Computed values

| Formula | Symmetry | Case | Method | Remark | Result |
|---|---|---|---|---|---|
| tetragonal Al3Ti | I4/mmm | isolated [001] wire in vacuum, 1.06 nm in diameter,, Al3Ti-type (D022), 48 atoms per axial period, composition Al36Ti12, 300 K, transport along the wire | DFT (r2SCAN) | not checked against measurements; partly reconstructed from the ideal cut; magnetic here, unlike the bulk, perhaps spuriously; functionals differ widely on its moments; another spin state competes | G_ball (ΔEF = -0.2 eV) 4.00 G₀; G_ball (ΔEF = -0.1 eV) 3.98 G₀; G_ball (ΔEF = +0.1 eV) 1.78 G₀; G_ball (ΔEF = +0.2 eV) 2.82 G₀ |
| OsSi | Pm-3m | free-standing 0.97 nm diameter [110] nanowire, 24 atoms per repeat, as Os12Si12, 300 K, current along the wire | RPBE on rescaled r2SCAN geometries | not checked against measurements | ballistic conductance 6.96 G₀; ballistic Landauer conductance per cross-sectional area G/A 0.720 ×10¹⁵ S/m²; per-area ballistic conductance ratio (G/A)/(G/A)_bulk 1.50; relative conductivity σ/σ_bulk (constant-τ approximation, same τ for both) 0.705 |
| Al3Ir | P63/mmc | free-standing 0.6 nm diameter [2-1-10] nanowire, 8 atoms per repeat, as Al6Ir2, 300 K, current along the wire | PBEsol on rescaled r2SCAN geometries | not checked against measurements | G_ball (ΔEF = -0.2 eV) 3.11 G₀; G_ball (ΔEF = -0.1 eV) 3.04 G₀; G_ball (ΔEF = +0.1 eV) 3.00 G₀; G_ball (ΔEF = +0.2 eV) 3.01 G₀ |
| Re | P63/mmc | free-standing 1.05 nm diameter [10-10] nanowire, 28 atoms per repeat, 300 K, current along the wire | RPBE on rescaled r2SCAN geometries | not checked against measurements; functionals differ widely on its moments | G_ball (ΔEF = -0.2 eV) 5.29 G₀; G_ball (ΔEF = -0.1 eV) 5.81 G₀; G_ball (ΔEF = +0.1 eV) 8.15 G₀; G_ball (ΔEF = +0.2 eV) 6.06 G₀ |
| orthorhombic Cu3Al | Pmmn | isolated [100] wire in vacuum, 0.94 nm in diameter,, stoichiometry Al6Cu18, 24 atoms per cell along the wire, b longer than a, T = 300 K, current ∥ wire axis | RPBE on rescaled r2SCAN geometries | not checked against measurements | ballistic conductance 8.82 G₀; ballistic Landauer conductance per cross-sectional area G/A 0.947 ×10¹⁵ S/m²; per-area ballistic conductance ratio (G/A)/(G/A)_bulk 0.935; relative conductivity σ/σ_bulk (constant-τ approximation, same τ for both) 0.829 |
| cubic TaC | Fm-3m | isolated [110] wire in vacuum, 1.27 nm in diameter,, longitudinal transport at 300 K, one 36-atom Ta18C18 unit per period | DFT (r2SCAN) | not checked against measurements; magnetic here, unlike the bulk, perhaps spuriously; functionals differ widely on its moments; its moments gain little, and may vanish with more k-points | ballistic conductance 6.02 G₀; ballistic Landauer conductance per cross-sectional area G/A 0.367 ×10¹⁵ S/m²; per-area ballistic conductance ratio (G/A)/(G/A)_bulk 0.342; relative conductivity σ/σ_bulk (constant-τ approximation, same τ for both) 0.147; majority-spin fraction of the ballistic conductance 57 % |
| orthorhombic ZrSi2 | Cmcm | isolated [001] wire in vacuum, 1.32 nm in diameter,, longitudinal transport at 300 K, one 30-atom Zr10Si20 unit per period | PBEsol + non-self-consistent spin-orbit coupling on rescaled r2SCAN geometries | not checked against measurements | ballistic conductance 4.83 G₀; ballistic Landauer conductance per cross-sectional area G/A 0.278 ×10¹⁵ S/m²; per-area ballistic conductance ratio (G/A)/(G/A)_bulk 0.736; relative conductivity σ/σ_bulk (constant-τ approximation, same τ for both) 0.432 |
| cubic HfN | Fm-3m | isolated [110] wire in vacuum, 1.28 nm in diameter,, longitudinal transport at 300 K, one 36-atom Hf18N18 unit per period | RPBE on rescaled r2SCAN geometries | not checked against measurements; another spin state competes | G_ball (ΔEF = -0.2 eV) 5.99 G₀; G_ball (ΔEF = -0.1 eV) 5.57 G₀; G_ball (ΔEF = +0.1 eV) 5.03 G₀; G_ball (ΔEF = +0.2 eV) 6.51 G₀ |